First-principles data

| Crystal | Space group | Theory | Heat of formation [eV atom⁻¹] | experiment |
|---|---|---|---|---|
| orthorhombic TaVN3 | Pnma | r2SCAN meta-GGA | -1.06 | - |
| Li3Ti4Pt4In3Sn | R3m | r2SCAN+rVV10 | -0.77 | - |
| PtP2 | R-3m | HSE06+D3 | -0.55 | - |
| tetragonal V8O | P42/mnm | r2SCAN meta-GGA | -0.55 | - |
| rhombohedral PtI2 (platinum(II) iodide) | R-3 | HSE06+D3 | -0.15 | PtI2 (phase not stated): formation enthalpy -16.7 kJ/mol (298 K) |
| monoclinic ScGaTi2NbSbO12 | Cm | r2SCAN meta-GGA | -2.79 | - |
| tetragonal SrAg2SiSe4 | I-42m | r2SCAN meta-GGA | -0.87 | - |
| tetragonal BaO2 | I4/mmm | r2SCAN meta-GGA | -2.09 | formation enthalpy -628 kJ/mol |
| GeSi2N4 | Fd-3m | r2SCAN meta-GGA | -0.80 | - |
| NiMn4N5 | I4/mmm | r2SCAN meta-GGA | -0.41 | - |
| orthorhombic GeS (germanium monosulfide) | Cmcm | r2SCAN+rVV10 | -0.27 | GeS (orthorhombic, Pnma): formation enthalpy -69 kJ/mol, or -0.358 eV/atom |
| orthorhombic TiNb5GeSb | Pmm2 | r2SCAN meta-GGA | -0.34 | - |
| rhombohedral In2Ta4O11 | R-3c | r2SCAN meta-GGA | -2.69 | - |
| Nd2Dy2Bi2O8BrCl | P4mm | r2SCAN meta-GGA | -2.87 | - |
| cubic InTe (indium monotelluride) | Fm-3m | DFT (PBEsol) | -0.28 | InTe (I4/mcm): formation enthalpy -0.373 eV/atom (298 K) |
| rhombohedral ZnSn2Te | R3m | HSE06 hybrid DFT | -0.19 | - |
| trigonal SbSiSe3 | P-31m | HSE06+D3 | -0.36 | - |
| HfAl2Ge | I4/mmm | r2SCAN meta-GGA | -0.38 | - |
| triclinic Tl2ReTcS4 | P1 | r2SCAN+rVV10 | -0.59 | - |
| rhombohedral La2Mg14Ga3 | R-3m | r2SCAN meta-GGA | -0.19 | - |
| monoclinic Bi8TiF6 | C2/m | r2SCAN meta-GGA | -1.63 | - |
| tetragonal Na2TlW2Mo2O12 | P-4m2 | r2SCAN meta-GGA | -2.10 | - |
| trigonal CuScSe2 | P-3m1 | r2SCAN+rVV10 | -1.21 | - |
| monoclinic Ge15Si3Se28S8 | C2 | HSEsol | -0.37 | - |
| tetragonal Ti2Nb3Cu2 | I4/mmm | r2SCAN meta-GGA | -0.06 | - |
| tetragonal Ga2GeTe | I-42d | HSE06+D3 | -0.21 | - |
| phenacite (beryllium silicate) | - | r2SCAN meta-GGA | -3.01 | formation enthalpy -2117 kJ/mol (298 K) |
| tetragonal Rb3LiBr4 | P4/nmm | r2SCAN+rVV10 | -1.91 | - |
| orthorhombic Zn2Ni2PdPtO8 | P2221 | r2SCAN+U | -1.19 | - |
| tetragonal Li5Sc4TiIr4InSn5 | I-4 | r2SCANh | -0.77 | - |
| rhombohedral MgSb2I2 | R3m | HSE06+D3 | -0.65 | - |
| tetragonal Cs2LiRh2ZnAs2Se2 | P-4m2 | r2SCAN meta-GGA | -0.99 | - |